Calculated properties

| Crystal | Space group | System | Method | Remark | Result |
|---|---|---|---|---|---|
| AgLi | P4/mmm | 1 + 1 superlattice | GGA-PBEsol | - | density of states within about 0.4 eV of the Fermi level 0.288 states/eV per atom; Drude plasma energy (mean over directions) 7.687 eV; Drude plasma energy (in the basal plane) 7.789 eV; Drude plasma energy (along c) 7.478 eV; resistivity times mean free path, ρλ (mean over directions) 9.490 10⁻¹⁶ Ω m²; resistivity times mean free path, ρλ (in the basal plane) 9.256 10⁻¹⁶ Ω m² |
| Cd | Fm-3m | - | GGA-PBEsol | doubtful | density of states within about 0.4 eV of the Fermi level 0.370 states/eV per atom |